[RPBE on r²SCAN+rVV10 geometries] one Al atom on free-standing monolayer 1T-PtSe2 with one Se vacancy in the upper face (remark: not checked against measurements; may not be converged; leaving the opening costs more): barrier to pass through the sheet from where it lands (from above) = 2.18 eV, barrier to pass through the sheet from where it lands (from below) = 0.11 eV
[RPBE on rev-vdW-DF2 geometries] one Ga atom on free-standing monolayer 1H-TaS2 with one Ta vacancy (remark: not checked against measurements; a trap on the path costs more to leave): barrier to pass through the sheet from where it lands = 0.09 eV
[RPBE on r²SCAN+rVV10 geometries] one Mg atom on suspended single-layer h-BN with a 21.8° tilt GB made of 5-7 rings, N-N bonded (remark: not checked against measurements; the highest hop lies on one face, not in the crossing): barrier to pass through the sheet from where it lands (from above) = 1.88 eV, barrier to pass through the sheet from where it lands (from below) = 2.08 eV
[r²SCAN+rVV10] one Ca atom on unsupported monolayer h-BN with a four-atom pore (one N and its three neighbours missing) (remark: not checked against measurements; the atom falls into the opening, which then holds it; leaving the opening costs more): barrier to pass through the sheet from where it lands = 0.00 eV
[RPBE on r²SCAN+rVV10 geometries] one chromium atom on an unsupported 1H-WS₂ monolayer with a pair of sulfur vacancies stacked directly above one another in the two faces (remark: not checked against measurements; assumes that the spin changes freely): barrier to pass through the sheet from where it lands = 3.40 eV
[RPBE on r²SCAN+rVV10 geometries] one potassium atom on an unsupported 1T-phase PtSe₂ monolayer with one selenium vacancy on the upper side (remark: not checked against measurements; may not be converged): barrier to pass through the sheet from where it lands (from above) = 4.04 eV, barrier to pass through the sheet from where it lands (from below) = 3.70 eV
[RPBE on rev-vdW-DF2 geometries] one magnesium atom on an unsupported 1H-NbS₂ monolayer with a pair of sulfur vacancies stacked directly above one another in the two faces (remark: not checked against measurements): barrier to pass through the sheet from where it lands = 1.78 eV
[r²SCAN+rVV10] one rhenium atom on an unsupported, defect-free monolayer of 1H-MoSe₂ (remark: not checked against measurements; a trap on the path costs more to leave): barrier to pass through the sheet from where it lands = 0.05 eV
[HSE06+rVV10 on r²SCAN+rVV10 geometries] one Y atom on free-standing monolayer 1H-MoS2 with two S vacancies, one in each face and as close as they can be (remark: not checked against measurements): barrier to pass through the sheet from where it lands = 4.44 eV
[rev-vdW-DF2 on r²SCAN+rVV10 geometries] single Pt atom on a pristine 2D GaSe sheet, one monolayer thick and freestanding (remark: not checked against measurements; a trap on the path costs more to leave): barrier to pass through the sheet from where it lands = 0.48 eV
[HSE06+rVV10 on r²SCAN+rVV10 geometries] lone magnesium atom on a free-standing one-layer 1T-HfS₂ membrane with two S vacancies, one in each face and as near each other as possible (remark: not checked against measurements): barrier to pass through the sheet from where it lands = 2.10 eV
[rev-vdW-DF2 on r²SCAN+rVV10 geometries] single Ta atom on freestanding 1H-WS₂ monolayer with one S vacancy in the top S layer (remark: not checked against measurements; from below, a trap on the path costs more to leave): barrier to pass through the sheet from where it lands (from above) = 3.92 eV, barrier to pass through the sheet from where it lands (from below) = 0.51 eV
[RPBE on r²SCAN+rVV10 geometries] one Ag atom on a free-standing pristine PtS₂ monolayer with the octahedral 1T structure (remark: not checked against measurements; the highest hop lies on one face, not in the crossing): barrier to pass through the sheet from where it lands = 2.87 eV
[rev-vdW-DF2 on r²SCAN+rVV10 geometries] one Sb atom on free-standing monolayer h-BN with a 21.8° tilt boundary of pentagons and heptagons, with N-N bonds (remark: not checked against measurements): barrier to pass through the sheet from where it lands (from above) = 3.97 eV, barrier to pass through the sheet from where it lands (from below) = 3.96 eV
[RPBE on r²SCAN+rVV10 geometries] free-standing pristine h-BN monolayer with one Ru adatom (remark: not checked against measurements; the top is a crossing of two electronic states): barrier to pass through the sheet from where it lands = 4.82 eV
[HSE06+rVV10 on r²SCAN+rVV10 geometries] lone bismuth (Bi) atom on free-standing monolayer hexagonal BN with a single B vacancy whose 3 surrounding atoms are O-substituted (remark: not checked against measurements; assumes that the spin changes freely): barrier to pass through the sheet from where it lands = 6.11 eV